First-principles data

Compound & Symmetry & System & Functional & Result \\
\hline
monoclinic HfO2 & P21/c & vacancy of O, charge +1, spin 1/2, on the O site with 3 Hf at a mean 2.08 Å, about C1 symmetry, nucleus: Hf with 6 O at 2.03 to 2.22 Å, 3.44 Å from the atom with the most spin & HSE & net spin on the atom (in its Voronoi cell) 0.187 electrons; net s spin on the atom (in its PAW sphere) 0.002 electrons; net p spin on the atom (in its PAW sphere) 0.005 electrons; net d spin on the atom (in its PAW sphere) 0.081 electrons \\
4H-SiC & - & $\mathrm{H_{i}}$-$\mathrm{V_{Si}}$ complex, 4H polytype, charge -1, spin 1, on the hexagonal site of Si, about C3v symmetry, nucleus: C with 4 Si at 1.88 to 1.90 Å, 2.97 Å from the atom with the most spin, mean of 6 alike & r2SCAN on HSE06 geometries & net spin on the atom (in its Voronoi cell) 0.037 electrons \\
diamond cubic Si & Fd-3m & interstitial Ru, charge -1, spin 1/2, about D2d symmetry, nucleus: Si with 4 Si at 2.35 to 2.36 Å, 4.48 Å from the atom with the most spin, mean of 4 alike & r2SCAN on HSE06 geometries & net spin on the atom (in its Voronoi cell) 0.003 electrons \\
beta-Si3N4 & P63/m & B on Si's site next to C on Si's site, charge +1, spin 1, about Cs symmetry, nucleus: Si with 4 N at 1.70 to 1.81 Å, 1.81 Å from the atom with the most spin & HSE & net spin on the atom (in its Voronoi cell) 0.005 electrons; net s spin on the atom (in its PAW sphere) -0.005 electrons; net p spin on the atom (in its PAW sphere) -0.012 electrons; net d spin on the atom (in its PAW sphere) 0.010 electrons \\